Relaxed structures from a DFT study of Sc on Si's site at the C core of the 30° Shockley partial in SiC (F-43m)

They can include metastable forms and reference structures, such as a clean host or a free molecule. Learned potentials proposed many of the starting structures, and made any amorphous part.

The defect in the dipole's cell (C288ScSi287, net moment 1 μB), relaxed in r2SCAN:
576
Lattice="16.4965 -15.1155 0.7512 15.6266 15.1155 -0.6638 0 0 12.3218" pbc="T T T"
C 9.609 7.232 -0.271
Si 20.342 5.346 -0.167
C 20.322 7.224 -0.172
Si 11.405 7.856 -0.188
Si 22.091 7.857 -0.228
C 11.422 9.749 -0.166
C 16.855 2.198 -0.056
Si 13.28 2.832 -0.094
Si 18.619 2.831 -0.08
C 13.227 4.715 -0.143
C 18.573 4.714 -0.124
Si 15.007 5.34 -0.122
C 14.987 7.224 -0.131
Si 16.766 7.849 -0.127
C 16.768 9.731 -0.102
Si 13.218 10.372 -0.105
Si 18.542 10.355 -0.123
C 18.559 12.23 -0.069
Si 11.697 0.312 0.019
C 13.265 12.262 -0.033
Si 15.064 12.898 -0.013
C 10.011 -0.356 0.058
Si 10.005 -2.252 0.195
Si 20.632 -2.187 0.179
C 22.519 -5.331 0.319
Si 8.259 -4.841 0.348
C 8.29 -3.019 0.303
C 24.32 -2.759 0.334
Si 24.314 -4.679 0.389
C 6.462 -5.391 0.453
Si 4.691 -2.251 0.513
C 4.727 -0.418 0.563
Si 26.147 -2.173 0.655
Si 3.081 0.297 0.757
C 7.561 -0.625 0.942
C 31.677 -0.322 0.853
Si 29.926 0.318 0.902
C 3.256 2.196 0.936
C 26.301 -0.285 0.958
Si 5.084 2.808 1.025
Si 26.523 2.894 1.138
C 5.103 4.715 1.068
C 26.546 4.765 1.169
Si 6.908 5.324 1.197
Si 8.709 7.878 1.243
C 8.783 2.162 1.32
C 24.751 2.348 1.258
C 10.529 4.71 1.329
Si 22.995 5.386 1.286
C 22.984 7.255 1.294
Si 10.573 2.822 1.383
Si 21.272 2.846 1.401
C 15.905 4.712 1.427
C 21.236 4.729 1.365
Si 12.318 5.339 1.381
Si 17.679 5.34 1.417
C 12.306 7.229 1.366
C 17.659 7.224 1.408
Si 14.093 7.853 1.406
Si 19.433 7.85 1.38
C 14.104 9.742 1.435
C 19.429 9.733 1.401
C 23.086 -0.309 1.491
Si 9.056 0.302 1.516
C 14.183 2.198 1.471
C 19.516 2.206 1.465
Si 15.954 2.828 1.472
Si 15.89 10.369 1.45
C 15.929 12.258 1.514
Si 17.716 12.892 1.502
C 12.528 -0.321 1.607
C 17.845 -0.317 1.581
Si 14.285 0.313 1.577
Si 19.601 0.321 1.55
Si 24.726 0.529 1.593
C 14.401 -12.902 1.697
Si 16.188 -12.273 1.68
C 16.232 -10.382 1.736
C 14.447 -5.346 1.747
Si 16.221 -4.719 1.736
C 16.173 -2.833 1.683
Si 12.612 -2.207 1.693
Si 17.943 -2.202 1.682
Si 18.021 -9.758 1.752
Si 12.692 -9.737 1.78
C 12.691 -7.856 1.793
C 18.033 -7.865 1.768
Si 14.467 -7.231 1.764
Si 19.821 -7.238 1.805
C 19.811 -5.345 1.782
Si 10.89 -4.734 1.803
Si 21.597 -4.711 1.83
C 10.854 -2.848 1.759
C 21.556 -2.821 1.764
Si 7.357 -2.369 1.783
Si 23.333 -2.157 1.786
C 23.417 -7.88 1.921
Si 9.138 -7.252 1.892
C 9.126 -5.381 1.898
C 25.22 -5.327 1.965
Si 5.57 -4.757 2.013
C 5.576 -2.861 2.04
Si 27.025 -4.724 2.114
C 27.064 -2.832 2.19
Si 28.882 -2.215 2.266
C 2.189 -0.331 2.291
Sc 5.944 0.134 2.254
Si 0.443 0.313 2.333
C 29.026 -0.321 2.42
Si 27.295 0.324 2.507
C 27.378 2.225 2.648
C 6.019 2.281 2.584
Si 25.663 5.384 2.73
Si 7.811 2.787 2.799
Si 23.891 2.947 2.826
C 7.835 4.699 2.774
C 23.878 4.8 2.815
Si 9.615 5.34 2.844
C 9.615 7.242 2.81
Si 22.094 7.866 2.849
C 22.164 2.225 2.941
C 13.221 4.709 2.939
Si 20.344 5.349 2.913
C 14.987 7.223 2.95
C 20.324 7.23 2.908
Si 11.407 7.862 2.893
C 11.422 9.756 2.915
Si 22.224 0.333 3.041
C 11.482 2.189 2.964
C 16.857 2.199 3.023
Si 13.268 2.823 2.989
Si 18.62 2.832 3
C 18.575 4.716 2.956
Si 15.004 5.337 2.96
Si 16.767 7.85 2.954
C 16.772 9.736 2.98
Si 13.216 10.375 2.977
Si 18.549 10.362 2.962
C 18.578 12.246 3.018
C 15.192 -0.319 3.122
C 20.486 -0.309 3.118
Si 11.584 0.31 3.118
Si 16.947 0.313 3.107
C 13.257 12.265 3.051
Si 15.053 12.9 3.07
C 17.061 -12.905 3.21
Si 18.863 -12.281 3.229
C 13.51 -2.839 3.233
C 18.854 -2.831 3.247
Si 15.273 -2.205 3.209
C 9.77 -0.337 3.183
Si 13.529 -12.266 3.256
C 13.568 -10.375 3.304
C 18.909 -10.385 3.292
Si 15.349 -9.749 3.284
C 15.356 -7.86 3.301
Si 11.804 -7.236 3.344
Si 17.138 -7.235 3.303
C 11.786 -5.356 3.33
C 17.121 -5.346 3.286
Si 13.554 -4.723 3.286
Si 18.902 -4.719 3.304
Si 9.941 -2.215 3.288
Si 20.629 -2.193 3.264
Si 20.707 -9.762 3.352
C 10.034 -7.867 3.405
C 20.722 -7.862 3.36
Si 22.517 -7.235 3.434
C 22.522 -5.326 3.399
Si 8.215 -4.741 3.44
C 8.172 -2.807 3.418
C 24.33 -2.747 3.411
C 6.454 -5.373 3.53
Si 24.317 -4.675 3.468
Si 4.721 -2.235 3.675
Si 26.178 -2.184 3.733
C 4.781 -0.394 3.929
C 31.649 -0.321 3.939
Si 3.093 0.307 3.864
C 26.417 -0.316 4.049
Si 29.903 0.319 3.992
Si 24.772 0.527 3.958
C 3.253 2.208 4.013
Si 5.079 2.837 4.079
Si 26.538 2.901 4.223
C 5.098 4.735 4.162
C 26.552 4.77 4.249
C 24.781 2.342 4.343
Si 6.906 5.331 4.273
Si 8.709 7.88 4.323
C 8.752 2.141 4.421
C 10.521 4.7 4.413
C 21.235 4.729 4.445
Si 22.994 5.389 4.372
C 12.303 7.225 4.446
C 22.983 7.256 4.372
C 14.183 2.196 4.547
C 19.513 2.206 4.545
Si 10.552 2.804 4.473
Si 21.268 2.847 4.484
C 15.905 4.71 4.507
Si 12.312 5.333 4.463
Si 17.678 5.339 4.497
C 17.657 7.221 4.489
Si 19.431 7.847 4.462
Si 14.092 7.851 4.487
C 14.104 9.741 4.514
C 19.426 9.724 4.485
Si 15.889 10.369 4.53
C 23.196 -0.272 4.597
Si 14.283 0.311 4.636
Si 19.59 0.321 4.639
Si 15.954 2.826 4.551
C 15.924 12.258 4.592
Si 17.704 12.902 4.582
C 12.527 -0.326 4.651
C 17.838 -0.317 4.665
C 14.392 -12.901 4.778
Si 16.18 -12.27 4.76
C 16.23 -10.379 4.816
Si 18.019 -9.752 4.831
C 18.033 -7.86 4.849
Si 14.468 -7.231 4.845
C 14.447 -5.346 4.829
Si 16.221 -4.72 4.817
C 10.851 -2.855 4.812
C 16.172 -2.834 4.765
C 21.573 -2.807 4.844
Si 12.608 -2.211 4.758
Si 17.941 -2.202 4.764
Si 8.916 0.276 4.808
Si 12.696 -9.735 4.861
C 12.694 -7.854 4.875
Si 19.822 -7.233 4.886
C 9.126 -5.382 4.941
C 19.815 -5.339 4.863
Si 10.889 -4.737 4.869
Si 21.604 -4.702 4.911
Si 23.362 -2.139 4.874
C 23.417 -7.875 5.003
Si 9.136 -7.252 4.95
C 25.218 -5.325 5.047
Si 5.571 -4.776 5.104
Si 7.323 -2.295 5.089
Si 27.023 -4.723 5.2
C 5.575 -2.916 5.159
C 27.058 -2.832 5.285
Si 28.874 -2.208 5.356
C 2.148 -0.319 5.367
Si 0.42 0.32 5.409
Si 5.674 0.296 5.423
C 29.001 -0.314 5.525
Si 27.247 0.337 5.607
C 5.947 2.183 5.639
C 7.32 -0.484 5.664
C 27.376 2.23 5.734
Si 25.658 5.385 5.808
Si 7.79 2.764 5.88
Si 23.896 2.905 5.894
C 7.807 4.677 5.854
C 23.882 4.777 5.889
Si 9.604 5.326 5.924
C 9.608 7.233 5.89
Si 22.093 7.854 5.931
C 11.502 2.188 6.042
C 22.161 2.226 6.016
C 13.225 4.712 6.019
C 18.573 4.713 6.037
Si 15.005 5.339 6.04
Si 20.341 5.345 5.994
C 14.987 7.224 6.03
C 20.323 7.223 5.989
Si 11.404 7.856 5.974
Si 16.767 7.851 6.034
C 11.422 9.75 5.995
Si 18.546 10.362 6.04
Si 22.257 0.344 6.104
C 16.854 2.197 6.104
Si 13.274 2.827 6.068
Si 18.618 2.83 6.08
C 16.77 9.736 6.06
Si 13.217 10.372 6.057
C 18.564 12.248 6.096
C 13.262 12.262 6.13
C 9.969 -0.361 6.248
C 15.175 -0.319 6.201
C 20.503 -0.303 6.181
Si 11.665 0.303 6.187
Si 16.937 0.312 6.187
Si 15.058 12.9 6.152
C 17.053 -12.899 6.289
Si 13.527 -12.266 6.341
Si 18.855 -12.27 6.304
C 13.501 -2.836 6.312
C 18.857 -2.829 6.326
Si 15.266 -2.205 6.289
Si 20.632 -2.187 6.339
C 13.568 -10.376 6.386
C 18.904 -10.378 6.373
Si 20.7 -9.753 6.433
Si 15.348 -9.75 6.366
C 15.357 -7.861 6.382
C 20.719 -7.857 6.446
Si 11.8 -7.233 6.423
Si 17.138 -7.235 6.385
C 11.778 -5.352 6.408
C 17.123 -5.346 6.366
Si 13.549 -4.721 6.365
Si 18.904 -4.717 6.385
Si 9.986 -2.252 6.367
C 10.025 -7.856 6.482
Si 22.515 -7.235 6.516
C 22.519 -5.328 6.481
Si 8.252 -4.819 6.513
C 8.273 -2.997 6.495
C 24.32 -2.758 6.496
C 6.465 -5.399 6.611
Si 24.314 -4.678 6.55
Si 4.7 -2.232 6.718
Si 26.147 -2.172 6.816
C 4.723 -0.34 6.878
Si 3.032 0.319 6.931
C 31.662 -0.321 7.026
C 26.301 -0.284 7.119
Si 29.916 0.319 7.07
C 3.231 2.212 7.094
Si 5.053 2.826 7.161
C 5.096 4.719 7.236
Si 26.523 2.893 7.299
C 26.546 4.765 7.328
C 7.366 -0.503 7.419
C 24.751 2.348 7.418
Si 6.902 5.323 7.357
Si 22.996 5.383 7.446
Si 8.707 7.875 7.404
C 8.787 2.146 7.478
Si 10.567 2.812 7.543
C 10.526 4.704 7.49
C 21.237 4.727 7.525
Si 12.315 5.336 7.542
C 12.304 7.227 7.527
C 22.986 7.249 7.452
Si 19.433 7.848 7.54
C 14.184 2.196 7.63
C 19.516 2.205 7.625
Si 15.954 2.827 7.632
Si 21.272 2.844 7.562
C 15.905 4.711 7.587
Si 17.679 5.339 7.577
C 17.658 7.223 7.569
Si 14.092 7.853 7.568
C 14.104 9.742 7.596
C 19.43 9.728 7.56
Si 15.89 10.37 7.612
C 17.845 -0.317 7.74
C 23.086 -0.309 7.652
Si 9.002 0.27 7.707
Si 14.284 0.311 7.733
Si 19.601 0.32 7.71
C 15.929 12.259 7.676
Si 17.714 12.896 7.666
Si 16.181 -12.27 7.844
C 16.173 -2.833 7.842
Si 17.943 -2.202 7.842
C 12.53 -0.325 7.76
Si 24.726 0.529 7.754
C 14.396 -12.9 7.861
C 16.229 -10.379 7.9
Si 18.017 -9.753 7.915
Si 12.692 -9.738 7.94
C 18.031 -7.862 7.932
Si 14.467 -7.232 7.924
C 14.447 -5.347 7.906
C 19.81 -5.343 7.946
Si 16.221 -4.719 7.896
C 10.86 -2.857 7.915
C 21.555 -2.821 7.925
Si 12.613 -2.21 7.85
Si 23.333 -2.157 7.947
C 12.692 -7.857 7.953
Si 9.139 -7.255 8.047
Si 19.819 -7.234 7.97
Si 10.892 -4.739 7.961
Si 21.597 -4.709 7.992
Si 7.357 -2.311 7.977
C 23.415 -7.882 8.084
C 9.13 -5.389 8.05
C 25.218 -5.328 8.127
Si 5.576 -4.771 8.166
C 5.591 -2.901 8.195
Si 27.024 -4.725 8.275
Si 5.796 0.274 8.297
C 27.062 -2.833 8.352
Si 28.878 -2.215 8.429
C 2.179 -0.327 8.461
Si 0.433 0.316 8.504
C 29.02 -0.321 8.586
Si 27.291 0.325 8.67
C 5.992 2.153 8.688
C 27.376 2.226 8.81
Si 7.818 2.748 8.942
C 7.815 4.666 8.931
Si 25.663 5.382 8.89
Si 23.891 2.947 8.987
C 23.877 4.799 8.976
Si 9.607 5.323 9.003
C 9.608 7.23 8.97
Si 22.096 7.858 9.008
C 11.489 2.185 9.123
C 22.163 2.225 9.102
Si 13.271 2.822 9.149
C 13.222 4.709 9.099
C 18.575 4.715 9.116
Si 15.004 5.337 9.12
Si 20.344 5.347 9.073
C 14.988 7.224 9.11
C 20.325 7.226 9.068
Si 11.403 7.856 9.054
Si 16.769 7.852 9.114
C 16.777 9.74 9.14
C 11.419 9.752 9.076
Si 13.214 10.373 9.138
Si 18.557 10.365 9.119
Si 22.223 0.332 9.202
C 16.858 2.199 9.184
Si 18.621 2.832 9.16
C 13.255 12.264 9.212
C 18.599 12.256 9.173
Si 15.052 12.899 9.232
C 9.816 -0.349 9.333
C 15.196 -0.319 9.279
C 20.485 -0.309 9.279
Si 11.6 0.304 9.272
Si 16.948 0.313 9.266
C 17.056 -12.903 9.374
Si 13.527 -12.265 9.419
Si 18.856 -12.277 9.392
Si 15.347 -9.749 9.447
C 17.12 -5.346 9.448
Si 13.555 -4.724 9.446
C 13.514 -2.84 9.392
C 18.853 -2.83 9.409
Si 9.954 -2.227 9.444
Si 15.275 -2.205 9.369
Si 20.628 -2.193 9.425
C 13.566 -10.374 9.467
C 18.905 -10.384 9.457
Si 20.702 -9.765 9.516
C 15.354 -7.86 9.464
C 20.721 -7.865 9.525
Si 11.805 -7.238 9.504
Si 17.136 -7.234 9.467
C 11.788 -5.359 9.489
Si 18.901 -4.717 9.467
C 10.034 -7.87 9.563
Si 22.515 -7.238 9.597
C 22.52 -5.328 9.561
Si 8.225 -4.756 9.589
Si 24.316 -4.676 9.629
C 8.195 -2.846 9.568
C 24.328 -2.749 9.573
C 6.461 -5.387 9.686
Si 4.766 -2.249 9.779
Si 26.176 -2.185 9.895
C 4.954 -0.357 9.876
Si 3.146 0.297 9.988
C 31.646 -0.322 10.103
Si 24.771 0.528 10.12
C 26.415 -0.317 10.212
Si 29.901 0.318 10.156
C 3.265 2.192 10.166
Si 5.08 2.798 10.236
C 5.108 4.701 10.309
Si 26.537 2.901 10.385
C 26.551 4.77 10.412
Si 6.907 5.318 10.433
C 24.78 2.342 10.505
Si 22.993 5.389 10.534
C 22.983 7.255 10.535
Si 8.707 7.874 10.483
C 8.763 2.129 10.57
Si 10.56 2.803 10.627
Si 21.268 2.846 10.645
C 10.521 4.697 10.572
C 21.234 4.729 10.606
Si 12.313 5.333 10.623
C 12.303 7.224 10.606
C 17.657 7.221 10.649
Si 19.431 7.845 10.62
Si 14.092 7.851 10.647
C 19.428 9.721 10.643
C 14.187 2.197 10.708
C 19.512 2.206 10.706
Si 15.957 2.827 10.711
C 15.906 4.711 10.667
Si 17.679 5.339 10.657
C 14.105 9.74 10.674
Si 15.891 10.368 10.69
C 15.931 12.257 10.749
Si 17.717 12.896 10.735
C 12.547 -0.326 10.807
C 17.837 -0.317 10.826
C 23.194 -0.272 10.758
Si 14.295 0.312 10.795
Si 19.589 0.321 10.801
C 14.393 -12.901 10.941
Si 16.181 -12.271 10.925
C 16.171 -2.833 10.927
Si 12.618 -2.211 10.918
Si 17.94 -2.201 10.925
Si 8.969 0.263 10.911
C 16.229 -10.38 10.98
Si 18.018 -9.755 10.996
Si 12.694 -9.734 11.023
C 12.692 -7.854 11.038
C 18.032 -7.862 11.012
Si 14.467 -7.23 11.008
Si 19.821 -7.235 11.049
C 14.446 -5.345 10.991
C 19.814 -5.34 11.024
Si 10.894 -4.742 11.029
Si 16.22 -4.719 10.979
C 10.865 -2.861 10.97
C 21.572 -2.808 11.005
Si 23.361 -2.14 11.035
Si 9.139 -7.26 11.111
C 9.132 -5.394 11.097
Si 21.603 -4.703 11.072
C 23.416 -7.886 11.162
C 25.217 -5.329 11.207
Si 7.346 -2.343 11.186
Si 5.574 -4.785 11.251
C 5.587 -2.928 11.291
Si 27.022 -4.726 11.36
C 27.058 -2.833 11.445
Si 28.874 -2.209 11.517
C 2.189 -0.325 11.497
Si 5.736 0.255 11.523
Si 0.446 0.315 11.555
C 7.41 -0.537 11.72
C 29.001 -0.315 11.686
Si 27.247 0.337 11.769
C 5.974 2.15 11.793
C 27.377 2.23 11.896
Si 7.803 2.759 12.029
C 7.811 4.672 12.013
Si 25.657 5.386 11.972
Si 23.896 2.906 12.056
C 23.881 4.778 12.051
Si 9.606 5.326 12.084
C 11.507 2.194 12.203
C 22.16 2.226 12.178
C 20.502 -0.303 12.343
Si 22.257 0.344 12.265
C 17.066 -12.905 12.448
C 15.177 -0.318 12.366
Si 16.938 0.313 12.35
Si 13.527 -12.266 12.502
Si 18.871 -12.286 12.47
C 13.568 -10.375 12.548
C 18.911 -10.39 12.532
Si 15.348 -9.75 12.528
C 15.356 -7.86 12.544
Si 17.138 -7.235 12.547
C 17.122 -5.346 12.528
Si 13.549 -4.719 12.528
Si 18.903 -4.717 12.546
C 13.502 -2.834 12.476
C 18.857 -2.829 12.487
Si 15.267 -2.203 12.452
Si 20.707 -9.77 12.591
C 10.025 -7.855 12.647
C 20.722 -7.868 12.6
Si 11.8 -7.232 12.587
C 11.778 -5.35 12.573
Si 22.516 -7.24 12.675
